AlNbO4 (Pbcn), +1.2% biaxial strain in the (001) plane
functional: PBEsol
remark: without LO-TO splitting
highest-frequency Γ mode without LO–TO splitting: 825 cm⁻¹

orthorhombic Ni4Pt2FeCo (Pmmm), -1.6% equibiaxial strain in (001)
functional: LDA
net magnetic moment μ: 0.9 Bohr magnetons per atom

orthorhombic MoWZr (Imma), +1% equibiaxial strain in (001)
functional: PW91
mean atomic volume: 19 Å³/atom

hexagonal NbLiS2 (P-6m2), -0.5% equibiaxial strain in (0001)
functional: SevenNet-0 (machine-learned potential)
E_strained − E_unstrained: 0.245 meV per atom
mean biaxial stress (tension positive): -0.495 GPa

cotunnite (PbCl2) (Pnma)
functional: PBEsol
remark: doubtful
electron effective mass m*: 0.73 m_0

trigonal ordered Mg0.25Cd0.75S0.5Se0.5 (P3m1)
functional: LDA
electron effective mass m*: 0.10 m_0

tetragonal Ag2HBr (P4/nmm)
functional: PET-MAD-S 1.6 (machine-learned potential)
remark: doubtful: it relaxed to a cell whose proportions differ from the given one's by over 8%; without LO-TO splitting
highest-frequency Γ mode without LO–TO splitting: 1641 cm⁻¹

V2SeS (C2/m), -2.25% uniaxial strain along [010]
functional: PBEsol
computed energy band gap: 0.0 eV

cubic Mo2WTa (Fm-3m)
functional: SevenNet-0 (machine-learned potential)
E_f: -0.2 eV per atom

monoclinic GaAlO3 (C2/m)
functional: SevenNet-l3i5 (machine-learned potential)
E_f: -2.4 eV per atom

CuPt-ordered InGaP2 (R3m), -1.2% biaxial strain in the (10-10) plane
functional: GFN1-xTB (tight binding)
E_strained − E_unstrained: 2.870 meV per atom
mean biaxial stress (tension positive): -1.603 GPa

orthorhombic GeSc2SeTe3 (Imm2), under uniaxial strain of -1.6% in the [010] direction
functional: PET-OMat-S (machine-learned potential)
mean atomic volume: 28 Å³/atom

orthorhombic ordered Hf0.5Ti1.5VN3 (Pmm2)
functional: GFN1-xTB (tight binding)
remark: without LO-TO splitting
highest-frequency Γ mode without LO–TO splitting: 599 cm⁻¹

tetragonal ordered In0.125Al0.875 (P4/mmm)
functional: PET-OMat-S (machine-learned potential)
mean atomic volume: 18 Å³/atom

Sc2GaAlO6 (Cm), at 2.5 GPa
functional: PET-OMat-S (machine-learned potential)
mean atomic volume: 11 Å³/atom

YSc3In3N7 (I4mm), +5.4% shear strain between [110] and [001]
functional: PBE
average distance from each atom to its closest neighbor: 2.272 Å
shortest bond length from In to its first coordination sphere: 2.314 Å
longest In bond length in the first coordination shell: 2.369 Å